Computed values

According to r²SCAN, Sr2Hf3O8 [No. 12] has a one-dimensional rms displacement of Sr atoms at 298 K of 0.080 angstrom, a one-dimensional rms displacement of Hf atoms at 298 K of 0.068 angstrom and a one-dimensional rms displacement of O atoms at 298 K of 0.082 angstrom.
At the HSE06 + SOC level, free carriers (electrons) in double perovskite barium calcium tungstate [No. 225] shows a Seebeck coefficient at room temperature and a carrier concentration of 1e+18 cm⁻³ of -597 uV/K, a Seebeck coefficient at room temperature and a carrier concentration of 1e+19 cm⁻³ of -400 uV/K, a Seebeck coefficient at room temperature and a carrier concentration of 1e+20 cm⁻³ of -209 uV/K and a Seebeck coefficient at room temperature and a carrier concentration of 1e+21 cm⁻³ of -70 uV/K.
At the r²SCAN and r²SCAN+rVV10 level, Ge2SiSe4 [No. 14] shows a highest longitudinal-optic (LO) polar mode frequency of 449 1/cm.
At the HSE level, the Mo 3d5/2 core level of MoAlB MAB phase shows a core-electron binding energy (CEBE) measured from the Fermi level of 226.83 eV.
At the r²SCAN level, La2Ti2O5S2 [I4/mmm] shows a Ti–O nearest-neighbor distance of 1.79 angstrom, a La–O nearest-neighbor distance of 2.55 angstrom and a La–S nearest-neighbor distance of 2.89 angstrom.
According to r²SCAN + SOC, electrons in Ag2CdGeTe2Se2 [Fmm2] (remark: The undoped crystal's own electrons and holes change the coefficient by 10 μV/K or more up to 10¹⁸ per cm³ at 300 K, up to 10¹⁹ at 600 K and up to 10¹⁹ at 900 K, and the second set's often at heavier doping and lower temperature too. Those values hang on the gap, and on giving electrons and holes the same relaxation time. r2SCAN usually makes a gap too narrow. HSE06 gives these bands a gap of 0.41 eV) has a (S²σ/τ)_max at T = 600 K subject to abs(S) ≥ 100 μV/K of 6.9 ×10¹⁰ W/(m K² s) and a (S²σ/τ)_max at T = 900 K subject to abs(S) ≥ 100 μV/K of 19 ×10¹⁰ W/(m K² s).
According to r²SCAN, Sc3VO7 [No. 20] (remark: signs depend on the cell's orientation) has a nonlinear optical coefficient d14 of 2.44 pm/V.
According to r²SCAN + SOC, ZnGaAsS [R3m] has an intrinsic carrier concentration at 900 K of 2.9e+15 per cm³.
At the r²SCAN level, cubic SrNbO3 (remark: has imaginary modes; may be too low, without LO-TO splitting) shows an upper limit of the phonon spectrum of 756 1/cm.
At the r²SCAN level, boron oxide-I (at T = 600 K) shows a lattice contribution to the thermal conductivity parallel to a of 6.1 W/(m·K), a phonon thermal conductivity along b of 6.1 W/(m·K) and a phonon thermal conductivity parallel to c of 3.2 W/(m·K).
At the r²SCAN level, La4Ti3O12 [P-1] (remark: has imaginary modes; without LO-TO splitting) shows a highest-frequency Γ mode without LO–TO splitting of 727 1/cm.
According to r²SCAN+U, Mn(PO4)F [P-1] (at 300 K) has a 100 × F_cubic/F_harmonic at classical thermal displacements of 14, a 4ph percentage of the scattering rate of heat-carrying modes of 8 and a percentage contribution of tunneling to thermal conductivity of 3.
According to r²SCAN+U, CaCoFeF6 [P42nm] has a one-dimensional rms displacement of Ca atoms at 298 K of 0.099 angstrom, a one-dimensional rms displacement of Co atoms at 298 K of 0.087 angstrom, a one-dimensional rms displacement of Fe atoms at 298 K of 0.089 angstrom and a one-dimensional rms displacement of F atoms at 298 K of 0.127 angstrom.
At the HSE06 + SOC level, free holes in ordered Ga0.75Al0.25N [No. 6] shows a Seebeck coefficient at room temperature and a carrier concentration of 1e+18 cm⁻³ of 586 uV/K, a Seebeck coefficient at room temperature and a carrier concentration of 1e+19 cm⁻³ of 391 uV/K, a Seebeck coefficient at room temperature and a carrier concentration of 1e+20 cm⁻³ of 214 uV/K and a Seebeck coefficient at room temperature and a carrier concentration of 1e+21 cm⁻³ of 86 uV/K.
According to HSE06 + SOC, free holes in BaBiBS4 [No. 12] has a maximum PF/τ at room temperature of 6.1 ×10¹⁰ W/(m K² s), a maximum PF/τ at 600 K of 13 ×10¹⁰ W/(m K² s) and a maximum PF/τ at 900 K of 18 ×10¹⁰ W/(m K² s).
At the HSE06 + SOC level, free holes in ordered Zr0.5Ti0.5O2 [No. 1] shows a Seebeck coefficient at 600 K and a carrier concentration of 1e+18 cm⁻³ of 744 uV/K, a Seebeck coefficient at 600 K and a carrier concentration of 1e+19 cm⁻³ of 546 uV/K, a Seebeck coefficient at 600 K and a carrier concentration of 1e+20 cm⁻³ of 349 uV/K and a Seebeck coefficient at 600 K and a carrier concentration of 1e+21 cm⁻³ of 170 uV/K.